* glassy Hf-doped In2O3 (9 cation % Hf): r²SCAN+rVV10 (remark: a learned potential made the glass; this method failed its lab check; its conductivities tend to be low) k_AF (T = 600 K) 0.925 W m-1 K-1
* amorphous Hf54Si39Al7 oxynitride with 50% N: r²SCAN+rVV10 (remark: a learned potential made the glass; this method failed its lab check; its conductivities tend to be low) k_AF (T = 100 K) 0.322 W m-1 K-1, k_AF (T = 150 K) 0.452 W m-1 K-1, k_AF (T = 200 K) 0.557 W m-1 K-1, k_AF (T = 250 K) 0.639 W m-1 K-1, k_AF (T = 400 K) 0.786 W m-1 K-1, k_AF (T = 500 K) 0.837 W m-1 K-1
* glassy Si-Zr-La-O (cation ratio Si:Zr:La = 38:36:26): r²SCAN+rVV10 (remark: a learned potential made the glass; this method failed its lab check; its conductivities tend to be low) k_AF (T = 600 K) 0.857 W m-1 K-1
* amorphous Si46B30P24 oxide: r²SCAN+rVV10 (remark: a learned potential made the glass; this method failed its lab check; its conductivities tend to be low) k_AF (T = 100 K) 0.377 W m-1 K-1, k_AF (T = 150 K) 0.517 W m-1 K-1, k_AF (T = 200 K) 0.619 W m-1 K-1, k_AF (T = 250 K) 0.694 W m-1 K-1, k_AF (T = 400 K) 0.835 W m-1 K-1, k_AF (T = 500 K) 0.890 W m-1 K-1